Calculated properties

r²SCAN gives K1 O5 P1 Tc1 in C2/c a calculated E_g (direct) of 1.13 eV. r²SCAN gives OsBe2 in Fd-3m a density ρ of 12.06 g/cm3, an E_hull (compound itself excluded from the hull) of 38 meV atom⁻¹, an energy of cohesion of 5.53 eV atom⁻¹ and a density of states at the Fermi energy of 0.47 per eV per atom.